First-principles data

Calculations on V substituting for Mo in Tl2MoO4 (space group C2) (1 in 4) with r²SCAN+rVV10 yield a total magnetic moment per cell of 1 μB and a largest local spin magnetic moment μ_spin of 0.244 μB.
Calculations on the Sb_{Te} defect in Au1 Rb1 Te1 (space group P63/mmc) (1 in 8) with DFT-r2SCAN (remark: doubtful) yield a total magnetic moment per cell of 0.335 μB and a largest local spin magnetic moment μ_spin of 0.035 μB.
Calculations on the V_{Ga}[0] defect in gallium tantalate (space group Pnc2) (24-atom cell) with DFT-r2SCAN yield a total magnetic moment per cell of 3 μB and a largest local spin magnetic moment μ_spin of 0.699 μB.
Calculations on the P_{O} defect (5-fold site) in orthorhombic perovskite calcium titanate (1 in 24) with r²SCAN+rVV10 yield a total magnetic moment per cell of 1 μB and a largest local spin magnetic moment μ_spin of 0.425 μB.
Calculations on the V_{Pb}[0] defect (4-fold site) in Pb1 S2 Zn1 (space group P3m1) (32-atom cell) with r²SCAN+rVV10 (remark: doubtful) yield a total magnetic moment per cell of 0.444 μB and a largest local spin magnetic moment μ_spin of 0.137 μB.
Calculations on the W_{Mg} defect in orthorhombic magnesium metasilicate perovskite (1 in 8) with r²SCAN+D3(BJ) yield a total magnetic moment per cell of 2 μB and a largest local spin magnetic moment μ_spin of 1.082 μB.
Calculations on the V_{Rh}[0] defect in a sheet of Ga1 Rh1 Se3 (20-atom cell) with DFT-r2SCAN (remark: doubtful: the cell, or its vacuum, may be too small for this result) yield a total magnetic moment per cell of 1 μB and a largest local spin magnetic moment μ_spin of 0.264 μB.
With DFT (LDA), we obtain for a neutral Tl vacancy (5-fold site) in Tl2Se2O5 (space group P1) (27-atom cell) a total magnetic moment per cell of 0.991 μB and a largest local spin magnetic moment μ_spin of 0.287 μB.
Calculations on a neutral O vacancy (site 5 of 6) in CuZn2WO6 (space group P1) (30-atom cell) with DFT-HSE06 yield a total magnetic moment per cell of 1 μB and a largest local spin magnetic moment μ_spin of 0.751 μB.
With DFT-r2SCAN, we obtain for the Ti_{Ga} defect in corundum-type gallium oxide (1 in 16) (remark: doubtful: the run may have ended in a false, metastable or unconverged electronic or spin state) a total magnetic moment per cell of 0.926 μB and a largest local spin magnetic moment μ_spin of 0.699 μB.
With DFT (LDA), we obtain for the V_{In}[0] defect (site 2 of 5) in ordered In0.625Al0.375As (space group Cm) (32-atom cell) (remark: doubtful) a total magnetic moment per cell of 0.494 μB and a largest local spin magnetic moment μ_spin of 0.334 μB.
With PBEsol+D3(BJ), we obtain for the Na_{Sr} defect (8-fold site) in β-strontium orthosilicate (space group P21/c) (1 in 8) a total magnetic moment per cell of 1 μB and a largest local spin magnetic moment μ_spin of 0.382 μB.
With r²SCAN+D3(BJ), we obtain for the H_{O} defect (4-fold site) in wolframite-type indium vanadate (space group P2/c) (1 in 32) a total magnetic moment per cell of 1 μB and a largest local spin magnetic moment μ_spin of 0.744 μB.
With DFT-PBEsol, we obtain for Bi substituting for Se in a sheet of Th2S2SeH2 (1 in 4) a total magnetic moment per cell of 1 μB and a largest local spin magnetic moment μ_spin of 0.284 μB.
Calculations on the Rh_{Ir} defect in Ir1 La3 O7 (space group Cmcm) (1 in 4) with HISS yield a total magnetic moment per cell of 8 μB and a largest local spin magnetic moment μ_spin of 1.305 μB.
With DFT-r2SCAN, we obtain for a neutral N vacancy (site 1 of 2) in K3CuC4N4 (space group R3c) (24-atom cell) a total magnetic moment per cell of 3 μB and a largest local spin magnetic moment μ_spin of 1.664 μB.